## In3BiSb4O12 (P1)
WC results
remark: doubtful: it includes the strain energy of another functional's geometry
energy of mixing from BiSbO3 and InSbO3 in the Pna21 structure: 12.76 meV/atom